Simulation summary

compound, space group, system, functional, remark, result
LaY5Sb6, "C2/m, #12", +1.5% shear deformation between [100] and [010], MS1, -, DOS near EF (about ±0.4 eV) 0.144 states/eV per atom
SnZn2SeS2, "C2/m, #12", constrained to the SnNi2SeS2 lattice, AM05, -, DOS near EF (about ±0.4 eV) 0.176 states/eV per atom
Nb7Pt, "R-3m, #166", -, LDA, -, DOS near EF (about ±0.4 eV) 0.854 states/eV per atom
ZrCrSi4C6, Pmm2, -3% uniaxial strain along [001], PBEsol, -, "DOS near EF (about ±0.4 eV) 0.239 states/eV per atom; spin polarization near the Fermi level 8.92 %; maximum spin magnetic moment on a single atom 0.778 Bohr magnetons; strain energy 7.573 meV/atom; σ (uniaxial, tension positive) -6.909 GPa"
Pu3Al, P4mm, +2.4% biaxial strain in the (001) plane, PBEsol, -, "DOS near EF (about ±0.4 eV) 2.573 states/eV per atom; maximum spin magnetic moment on a single atom 3.665 Bohr magnetons; strain energy 6.778 meV/atom; average in-plane normal stress (+ tensile, − compressive) 2.011 GPa"
Mg6Zr3Sc5, "Amm2, #38", "Amm2 configuration, 62% heteroatomic pairs", MVS, -, DOS near EF (about ±0.4 eV) 0.765 states/eV per atom
Ba2CuNi3P8, "P-4m2, #115", "-3.6% strain along the [110] axis, no transverse cell relaxation", AM05, -, DOS near EF (about ±0.4 eV) 0.315 states/eV per atom
Fe2NiB, "Pnma, #62", +3% shear deformation between [001] and [100], LDA, -, DOS near EF (about ±0.4 eV) 0.784 states/eV per atom; spin polarization near the Fermi level -27.61 %; maximum spin magnetic moment on a single atom 2.071 Bohr magnetons
CrWCo10, "Cm, #8", -, WC, doubtful, DOS near EF (about ±0.4 eV) 1.178 states/eV per atom; spin polarization near the Fermi level -15.17 %; maximum spin magnetic moment on a single atom 1.394 Bohr magnetons
Mo3RuIrPt, "Amm2, #38", external pressure of 4 GPa, revTPSS, -, DOS near EF (about ±0.4 eV) 0.778 states/eV per atom
FeIr6Al, "P4/mmm, #123", ferromagnetic alignment, SOGGA, -, DOS near EF (about ±0.4 eV) 0.964 states/eV per atom; spin polarization near the Fermi level 15.48 %; maximum spin magnetic moment on a single atom 2.324 Bohr magnetons
TaNbS4, P-3m1, -, r²SCAN+D3(BJ), -, DOS near EF (about ±0.4 eV) 0.650 states/eV per atom
MgAu2SiS2TeSe, "Cc, #9", -, LDA, -, DOS near EF (about ±0.4 eV) 0.289 states/eV per atom
Pb8SiC7, P3m1, at 2 GPa, r²SCAN+rVV10, -, DOS near EF (about ±0.4 eV) 0.301 states/eV per atom
Sr3Ag2Zn2Sb4, "P-3m1, #164", -, r2SCAN, -, DOS near EF (about ±0.4 eV) 0.073 states/eV per atom
HfZr3STe7, "P3m1, #156", external pressure of 4.5 GPa, LDA, -, DOS near EF (about ±0.4 eV) 0.340 states/eV per atom